{"formula": "tetragonal ZrAl3(103) slab", "sg": "I4/mmm", "case": "outer planes as cut: Al/Al/Al/Al at depths of 0.0/0.4/0.8/1.2 Å, number 2 by rising energy of 2 such terminations, which differ deeper down, axes: 4.0 × 4.0 × 17.3 Å", "xc": "rev-vdW-DF2", "remark": "not checked against measurements", "work function φ [eV]": 4.2, "measured": "ZrAl3 (phase not stated): work function 3.31 eV (1400 K, approximate)"}
{"formula": "amorphous 2:2:1 indium-gallium-zinc oxide", "case": "In atom (bonded to 5 O at 2.03 to 2.34 Å), defect-free, melt-quenched sample 2", "xc": "HSE06 on r2SCAN geometries", "remark": "such values missed their lab check, which had only other elements; a learned potential made the glass", "¹¹⁵In quadrupolar coupling constant C_Q [MHz]": -204}